MoB2P4 in P3m1, No. 156 by DFT (r2SCAN) => crystallographic density Dx 4.22 g/cc, E_coh 4.98 eV/atom
Cs3PdH5 in P4/mbm, No. 127 by DFT (r2SCAN) => crystallographic density Dx 4.04 g/cc, decomposition energy ΔEd (compound minus competing phases) -2 meV/atom, E_coh 2.31 eV/atom
CsPt2Au in P6_3/mmc, No. 194 by DFT (r2SCAN) => crystallographic density Dx 10.27 g/cc, decomposition energy ΔEd (compound minus competing phases) 15 meV/atom, E_coh 4.09 eV/atom, electronic density of states at the Fermi level N(EF) 0.41 per eV per atom
K6Zn2O5 in C2/m, No. 12 by DFT (r2SCAN) => crystallographic density Dx 2.89 g/cc, decomposition energy ΔEd (compound minus competing phases) 13 meV/atom, E_coh 3.12 eV/atom
YIn(PO4)2 in I-4m2, No. 119 by DFT (r2SCAN) => crystallographic density Dx 4.73 g/cc, decomposition energy ΔEd (compound minus competing phases) 28 meV/atom, E_coh 5.75 eV/atom
Hg2GaTaO6 in R-3, No. 148 by r²SCAN+rVV10 => crystallographic density Dx 10.72 g/cc, decomposition energy ΔEd (compound minus competing phases) 57 meV/atom, E_coh 4.77 eV/atom
Mg4CdO5 in C2/m by DFT (r2SCAN) => crystallographic density Dx 4.75 g/cc, decomposition energy ΔEd (compound minus competing phases) 58 meV/atom, E_coh 4.78 eV/atom
La4In in I4/m, No. 87 by r²SCAN+rVV10 => crystallographic density Dx 6.86 g/cc, decomposition energy ΔEd (compound minus competing phases) 23 meV/atom, E_coh 4.21 eV/atom, electronic density of states at the Fermi level N(EF) 1.14 per eV per atom